Simulation summary

Formula  Space group  System  Method  Remark  Result  measured
Pb3ZrTiRuO9  Amm2, #38  -  TASK  -  magnetic moment 0.1 μB/atom  -
MgLa2C2  I4/mmm  -  MACE-MPA-0 (machine-learned potential)  -  volume per atom 21 A^3/atom  -
Hf2TiSe3Te3  P3m1, #156  -  r²SCAN  doubtful: it includes the strain energy of another functional's geometry  formation enthalpy -1.2 eV/atom  -
RbCN5O2  Cc, #9  -  evGW0@PBEsol  -  calculated energy band gap 6.8 eV  -
Sc-Pt-Ag compound ScPt2Ag  P4/mmm, #123  -  WC+SOC  -  N(E) within ~0.2 eV of E_F 0.174 states/eV per atom; Fermi velocity averaged over the Fermi surface 4.869 10⁵ m/s  -
strontium tantalum oxide SrTa2O6  P-31m, #162  -  PBEsol  -  calculated lowest direct bandgap 4.340 eV  SrTa2O6 (orthorhombic, Pnma): band gap = 4.4 eV
ordered Ga0.5Al0.5P  P6_3mc, #186  -  r²SCAN+D3(BJ)  -  volume per atom 19 A^3/atom  -
NdGa2Sb  P4/mmm  -  SevenNet-l3i5 (machine-learned potential)  -  elastic tensor component C44 20.48 GPa; Hill-averaged Poisson ratio 0.360; longitudinal sound speed in the polycrystalline material 3.285 km/s; transverse sound velocity v_t of the polycrystalline aggregate 1.536 km/s; elastic Debye temperature θ_D 178.9 K  -
La3TiO4Cl5  Pnma  -1% biaxial strain in the (100) plane  r²SCAN  -  volume per atom 19 A^3/atom  -
InB3N4  Cm, #8  -  sX-LDA  -  calculated lowest direct bandgap 1.019 eV  -
Cu3AsCl3  Pm, #6  -  r²SCAN  -  crystal density 4.153 g/cm³; mean distance to the closest neighbouring atom 2.302 Å; cell length a 5.979 Å; unit-cell parameter b 3.541 Å; c-axis lattice parameter 7.175 Å; ∠(a, c) of the conventional cell 101.8 deg  -
SrSnTi2O6  R3  -  MACE-MPA-0 (machine-learned potential)  doubtful: it relaxed to a cell whose proportions differ from the given one's by over 8%  volume per atom 16 A^3/atom  -
FeSbO4  I4_1md, #109  FM spin arrangement  SCAN  doubtful: it includes the strain energy of another functional's geometry  formation enthalpy -1.6 eV/atom  -
Mn-Rh-Cu compound Mn2Rh5Cu  I4/mmm, #139  at 8 gigapascals  r²SCAN  not the ground state  magnetic moment 0.1 μB/atom  -
CuAu-ordered CuInS2  P-4m2  +0.8% biaxial strain in the (001) plane  PBE0  -  threshold energy for strong absorption (10 per micrometer) 2.504 eV; R at 589 nm 22.42 %; index of refraction n for 589 nm light 2.748; absorption index k at 589 nm 0.347; index of refraction n for 193 nm light 2.418; absorption index k at 193 nm 1.502  unstrained CuInS2 (chalcopyrite, I-42d): refractive index = 2.6
Sr-Au-Sn compound SrAuSn2  Cmcm, #63  -  LDA  -  N(E) within ~0.2 eV of E_F 0.367 states/eV per atom  -
wurtzite Si0.5Ge0.5  P6_3mc, #186  -  HSE06  -  calculated energy band gap 1.0 eV  Si0.5Ge0.5 (alloy, amorphous): optical gap = 1.43 eV (film, hydrogenated a-Si,Ge:H, about 50 at.% Ge, magnetron sputtered, Tauc plot)
Ba-Hg-In compound BaHgIn  P6_3/mmc, #194  -  PBEsol  -  lowest optical phonon frequency at Γ (imaginary shown as negative) 45.47 cm-1  -
barium strontium iodide Ba2SrI6  P-62m, #189  uniaxially strained by +1.6% along [11-20], zero transverse strain  DD-RSH-CAM  -  calculated lowest direct bandgap 4.476 eV  -
AlGeTaO6  P4_2nm, #102  -  mBJ  -  calculated lowest direct bandgap 3.777 eV  -
TaNb5C3S6  Cm  -  BEEF-vdW  -  volume per atom 17 A^3/atom  -
GeSbF5  P1, #1  -  vdW-DF-C09  doubtful: it includes the strain energy of another functional's geometry  formation enthalpy -2.2 eV/atom  -
C10H8I2N2Pt  C2/c, #15  at 4 gigapascals  rVV10  doubtful  average electron effective mass 2.59 m_e  -
ordered Ta0.5Nb0.5I3Br  C2, #5  -  rVV10  -  volume per atom 35 A^3/atom  -